With DFT-PBEsol, we obtain for a neutral Pt-on-Sn antisite defect in Pt6SnTi (P4/mmm) (32-atom supercell) a D(E) averaged from about 0.4 eV below to about 0.4 eV above E_F of 0.580 states/eV per atom.
Calculations on Pt16Sn15Zr (P-6m2) with HSE03 yield a D(E) averaged from about 0.4 eV below to about 0.4 eV above E_F of 0.309 states/eV per atom.
Calculations on Ca substituting for Eu in EuNiSi2 (Cmcm) (1 in 8) with DFT (r2SCAN) (remark: not the ground state) yield a D(E) averaged from about 0.4 eV below to about 0.4 eV above E_F of 1.354 states/eV per atom, a spin polarisation near the Fermi level of 70.65 %, a M_tot per cell of 47.33 μB and a maximum atom-resolved spin moment of 6.682 μB.
Calculations on an Ag substitutional on Pt (next to 11 Pt and 1 Rh) in Pt8Rh (I4/mmm) (substituted fraction x = 1/24) with DFT (r2SCAN) (remark: doubtful: the average over energy may be far from the value at the Fermi level itself, and can even change the other way) yield a D(E) averaged from about 0.4 eV below to about 0.4 eV above E_F of 1.472 states/eV per atom.